When GaTlK2Se6 (Cm) is calculated with PBEsol, the formation energy is -0.47 eV/atom. We ran r2SCAN on Al4Fe3MnY2C2 (Fmmm) and found that its longitudinal speed of sound in a polycrystal is 7.622 km/s, its transverse speed of sound in a polycrystal is 4.640 km/s and its elastic Debye temperature is 638.5 K. When RuCrTa2 (P4/mmm) is calculated with r2SCAN, the volume is 15.1 Å³/atom. We ran GFN1-xTB (tight binding) on Mo3S5Se (R3) (remark: doubtful: it relaxed to a cell whose proportions differ from the given one's by over 8%) and found that its bulk modulus is 48 GPa. We ran mTASK on TeCl3 (Cm) (at 2 GPa) and found that its calculated band gap is 3.70 eV. When MgCdTe2 (P-4m2) (+1.2% biaxial strain in the (001) plane) is calculated with HSE06, the volume is 34.7 Å³/atom. When ZB gallium arsenide (+1% biaxial strain in the (110) plane) is calculated with Tersoff (force field), the energy relative to the unstrained cell is 1.931 meV/atom and the mean in-plane stress, positive in tension is 1.367 GPa. When SnV6Ge (Pm-3) is calculated with r²SCAN+D3(BJ), the density of states within about 0.4 eV of the Fermi level is 1.231 states/eV per atom and the energy of mixing from V3Sn and V3Ge in the Pm-3n structure is 21.28 meV/atom.